* C3H7NO2 [P-1], at 1 GPa: HSE06+D3 (remark: doubtful: two programs disagree under rVV10) electron band mass 2.39 mₑ
* trigonal ZrPd2O6 [P-31m]: DFT (r2SCAN) electron band mass 0.84 mₑ
* WAlO4 [C2/m], +1.2% biaxial strain in the (001) plane: DFT (PBEsol) (remark: doubtful) electron band mass 3.63 mₑ
* orthorhombic Mg3HgSe4 [Pmm2]: DFT (r2SCAN) electron band mass 0.19 mₑ
* cubic BaSrScFeO6 [F-43m]: TASK (remark: not the ground state; doubtful) electron band mass 0.54 mₑ
* trigonal Ga3AlSe2S2 [P3m1], [1-100] axis strained uniaxially by +2.4%: rev-vdW-DF2 (remark: doubtful) electron band mass 0.16 mₑ
* tetragonal Rb2CaBr2I2 [I4/mmm]: DFT (PBEsol) electron band mass 0.32 mₑ
* Sr3CaCd4O8 [Pm], on the lattice of Sr3CaZn4O8: DFT (PBEsol) electron band mass 0.29 mₑ
* monoclinic Na2LiCa6N3S3 [C2/m]: DFT (r2SCAN) electron band mass 0.49 mₑ
* orthorhombic NaSbO3 [Cmcm], under uniaxial strain of +2% in the [010] direction, other dimensions fixed: DFT (PBEsol) electron band mass 0.50 mₑ
* triclinic C18H10Cl2O2S2 [P-1], under an applied pressure of 4 GPa: mBJ electron band mass 4.32 mₑ
* triclinic C6H5BrN2 [P-1]: HSE06+D3 (remark: doubtful) electron band mass 7.70 mₑ
* monoclinic Cs2Hg2Br2I3Cl [Pm], [001] axis strained uniaxially by -1.6%: DFT (LDA) electron band mass 0.37 mₑ
* trigonal Cu2GaScO4 [P-3m1]: DFT (PBEsol) electron band mass 0.47 mₑ
* CO2 phase III, under an applied pressure of 2 GPa: r²SCAN+D3(BJ) electron band mass 0.74 mₑ
* rhombohedral CsBiTe2 [R3m]: TASK electron band mass 0.22 mₑ